amorphous InGaZnO4 of low density (5.53 g/cm³), O atom (bonded to 1 Ga and 2 Zn; 2.62 Å from the defect) at interstitial H (charge -1; as H on metal; nearest metals Zn at 1.7 Å, Zn at 1.9 Å, Zn at 2.1 Å, Ga at 2.7 Å and Zn at 2.7 Å); r2SCAN (remark: not checked against measurements; a learned potential made the glass; usually not the lowest form at this charge; without the cell's charged background, about 0.2 eV higher per unit of positive charge; with the core hole its sign may differ); initial-state ΔBE(O 1s) vs. the O mean in the defect-free film -0.60 eV; defect-induced initial-state shift in the O 1s binding energy of the same atom -0.22 eV